F_O in a-InGaZnO4, at an O site originally bonded to Ga at 1.85 Å, Ga at 1.86 Å, Zn at 2.11 Å; DD-PBE0 (remark: a learned potential made the glass; not checked against measurements; one site in one model; includes a lasting rearrangement of the glass); (+/−) charge transition level below the CBM 0.38 eV